Calculated properties

Calculations on ScCoH3(100) [No. 63] (5.2 Å film) with PET-OMat-S (machine-learned potential) yield a specific surface energy of 1.47 J/m2.

With r2SCAN meta-GGA, we obtain for Ba-site Bi (site 2 of 2) in 9R-BaRuO3 [No. 166] (1 in 6) a lattice constant a of 5.758 Å, a unit cell dimension c of 21.58 Å, a ⟨dNN⟩ (dopant site, 12-fold coordination) of 2.878 Å and a volume change per atom of 0.559 %.

Calculations on a (100) film of VTaC2 (about 13 Å thick, with Cr for the outermost V) with r2SCAN meta-GGA (remark: doubtful) yield a DOS within ~0.2 eV of EF of 0.363 states/eV per atom, an electron spin polarization in an energy window around EF of 24.03 % and a maximum local spin moment of 1.967 μ_B.

With HSE12s, we obtain for a neutral vacancy on the Mn sublattice in MnAu4Al2 [No. 139] (28-atom cell) (remark: doubtful) a net spin magnetization integrated over the cell of 4.741 μ_B.